Compound & Symmetry & Case & Theory & Result & experiment \\
\hline
RbCrCl3 & #127 & - & r2SCAN+U+rVV10 fit to orders, mean field & mean-field Curie temperature by the fit to orders 370 K & - \\
Mn2VBr6 & #10 & transition: Curie & r2SCAN+rVV10 fit to orders, mean field & mean-field Curie temperature by the fit to orders 55 K & - \\
Na2MnF4 & P1 & transition: Curie & r2SCAN fit to orders & mean-field Curie temperature by the fit to orders 91 K; Curie-Weiss temperature by the fit to orders -85 K; magnon bandwidth by the fit to orders 13 meV & - \\
Li2Mn3O2F4 & #115 & transition: Curie & r2SCAN+U fit to orders & mean-field Curie temperature by the fit to orders 311 K; Curie-Weiss temperature by the fit to orders -713 K; magnon bandwidth by the fit to orders 49 meV & - \\
CrVO3(OH) & #6 & - & r2SCAN+U+rVV10 fit to orders, mean field & mean-field Curie temperature by the fit to orders 226 K & - \\
CoCrF6 & #2 & transition: Curie & r2SCAN+U fit to orders, mean field & mean-field Curie temperature by the fit to orders 281 K & - \\
CsNi4F12 & #146 & transition: Curie & r2SCAN+U fit to orders & mean-field Curie temperature by the fit to orders 237 K; Curie-Weiss temperature by the fit to orders 217 K; magnon bandwidth by the fit to orders 160 meV; spin-wave stiffness by the fit to orders 239 meV Å² & - \\
CrThSe3 & #62 & - & r2SCAN fit to orders, mean field & mean-field Curie temperature by the fit to orders 131 K & - \\
pyrochlore Lu2V2O7 & - & - & r2SCAN+U+rVV10 fit to orders, mean field & mean-field Curie temperature by the fit to orders 86 K & - \\
NiMnO3 & #161 & transition: Curie & r2SCAN+U fit to orders & mean-field Curie temperature by the fit to orders 258 K; Curie-Weiss temperature by the fit to orders -12 K; magnon bandwidth by the fit to orders 86 meV; spin-wave stiffness by the fit to orders 301 meV Å² & - \\
KPdCrF6 & #216 & - & r2SCAN+U+rVV10 fit to orders, mean field & mean-field Curie temperature by the fit to orders 246 K & - \\
6H-rubidium nickel fluoride & - & transition: Curie & r2SCAN+U fit to orders & mean-field Curie temperature by the fit to orders 181 K; Curie-Weiss temperature by the fit to orders -165 K; magnon bandwidth by the fit to orders 64 meV; spin-wave stiffness by the fit to orders 248 meV Å² & Curie-Weiss temperature -300 K (6H, Curie-Weiss susceptibility fit) \\
K3Cr4F12 & #148 & transition: Curie & r2SCAN+U fit to orders, mean field & mean-field Curie temperature by the fit to orders 273 K & - \\
V2O3F & #7 & - & r2SCAN+U fit to orders, mean field & mean-field Curie temperature by the fit to orders 286 K & - \\
RbCo2F6 & #216 & transition: Curie & r2SCAN+U fit to orders & mean-field Curie temperature by the fit to orders 401 K & - \\
Cs3NiO2(SeO3) & #2 & transition: Curie & r2SCAN+U fit to orders, mean field & mean-field Curie temperature by the fit to orders 19 K & - \\